Computed values

crystal, symmetry, theory, formation energy [eV per atom]
Ca1 Mg3, Cmcm, r²SCAN, -0.05
Ca2 F8 Mo1, C2/m, r2SCAN+U, -3.50
Ca4 S8 Y3, C2/m, r²SCAN, -2.38
Cs1 F6 Ga1 Na2, R3, r²SCAN, -2.97
C1 La1 P1 Ru2, Cmcm, r²SCAN, -0.71
K2 Mg1 O10 Si4, P-1, r²SCAN, -2.91
Ba1 F8 Tl2 W1, P-1, r2SCAN+U, -2.82
Mo1 Ni2 Rh1, Pmmn, r²SCAN, -0.10